First-principles data

r2SCAN-D4//PBE0-D3(BJ) predicts that the gas-phase reaction IrCl(PF3)2 → Ir(PF3)2 + Cl (remark: not checked against measurements) has a BDE at 298 K of 442.7 kJ mol⁻¹. PBE0-D3(BJ) gives the gas-phase reaction GeMe3(OH) → GeMe2(OH) + Me a BDE at 298 K of 325.0 kJ mol⁻¹ and a ΔS of reaction at T = 298 K and p = 1 bar of 163 J/(mol K). ωB97M(2)//PBE0-D3(BJ) predicts that the gas-phase reaction Ir(hfac)(chd) → Ir(hfac) + chd (chd: 1,3-cyclohexadiene, hfac: hexafluoroacetylacetonato) (remark: not checked against measurements) has a BDE at 298 K of 441.5 kJ mol⁻¹. CCSD(T)//PBE0-D3(BJ) predicts that the gas-phase reaction Hf(SiH3)(NMe2)3 → Hf(SiH3)(NMe2)2 + NMe2 (remark: not checked against measurements) has a BDE at 298 K of 431.3 kJ mol⁻¹. ωB97M-V//PBE0-D3(BJ) predicts that the gas-phase reaction Cr(PF3)5 → Cr(PF3)4 + PF3 (remark: this method missed its lab check) has a BDE at 298 K of 158.8 kJ mol⁻¹, a ΔG_rxn at 298 K and 1 bar of 109 kJ mol⁻¹, a ΔG_rxn at 500 K and 1 bar of 74 kJ mol⁻¹ and a ΔG_rxn at 700 K and 1 bar of 40 kJ mol⁻¹. r2SCAN-D4//PBE0-D3(BJ) predicts that the gas-phase reaction Co(dmap)3 → Co(dmap)2 + dmap (dmap: 1-dimethylamino-2-propoxo) (remark: not checked against measurements; a ground state's spin is unsure) has a BDE at 298 K of 156.9 kJ mol⁻¹. r2SCAN-D4//PBE0-D3(BJ) gives the gas-phase reaction NbF4(OiPr) → NbF4 + OiPr (remark: not checked against measurements) a BDE at 298 K of 392.1 kJ mol⁻¹. ωB97M-V//PBE0-D3(BJ) gives the gas-phase reaction Zn(iPr-amd)2 → Zn(iPr-amd) + iPr-amd (iPr-amd: N,N'-diisopropylacetamidinato) (remark: not checked against measurements) a BDE at 298 K of 377.7 kJ mol⁻¹, a ΔG_rxn at 298 K and 1 bar of 313 kJ mol⁻¹, a ΔG_rxn at 500 K and 1 bar of 266 kJ mol⁻¹ and a ΔG_rxn at 700 K and 1 bar of 218 kJ mol⁻¹. ωB97M-V//PBE0-D3(BJ) gives the gas-phase reaction Zr(MeCp)(NEt2)3 → Zr(MeCp)(NEt2)2 + NEt2 (remark: not checked against measurements) a BDE at 298 K of 342.6 kJ mol⁻¹, a ΔG_rxn at 298 K and 1 bar of 277 kJ mol⁻¹, a ΔG_rxn at 500 K and 1 bar of 232 kJ mol⁻¹ and a ΔG_rxn at 700 K and 1 bar of 189 kJ mol⁻¹. ωB97M-V//PBE0-D3(BJ) gives the gas-phase reaction WOF4(NHMe2) → WOF4 + HNMe2 (remark: this method missed its lab check) a BDE at 298 K of 119.8 kJ mol⁻¹, a ΔG_rxn at 298 K and 1 bar of 70 kJ mol⁻¹, a ΔG_rxn at 500 K and 1 bar of 36 kJ mol⁻¹ and a ΔG_rxn at 700 K and 1 bar of 2 kJ mol⁻¹. r2SCAN-D4//PBE0-D3(BJ) predicts that the gas-phase reaction ZnH(CF3) → ZnH + CF3 (remark: the same calculation in ωB97M-V missed its lab check) has a BDE at 298 K of 284.0 kJ mol⁻¹. CCSD(T)//PBE0-D3(BJ) predicts that the gas-phase reaction ZnH(OSiMe3) → ZnH + OSiMe3 (remark: not checked against measurements) has a BDE at 298 K of 474.0 kJ mol⁻¹.